* Co3Bi2S2 (space group I2_13, cubic), (110) surface: r²SCAN (remark: on the second side of (110), C next to Co, O to Bi and Co) r2SCAN E_act for surface dissociation of CO2 (gas-phase initial state) 0.57 eV, dissociation barrier of adsorbed CO2 (r2SCAN) 1.04 eV, transition-state (TS) energy for CO2 splitting at the r2SCAN level 0.57 eV, r²SCAN co-adsorption energy of adjacent CO2 fragments -0.25 eV
* MgPt3In5Te (space group Fmm2), (111) surface: r²SCAN (remark: on the MgIn side of (111), C next to Pt, O to In and Mg) r2SCAN E_act for surface dissociation of CO2 (gas-phase initial state) 0.19 eV, dissociation barrier of adsorbed CO2 (r2SCAN) 0.95 eV, transition-state (TS) energy for CO2 splitting at the r2SCAN level 0.19 eV, r²SCAN co-adsorption energy of adjacent CO2 fragments -1.12 eV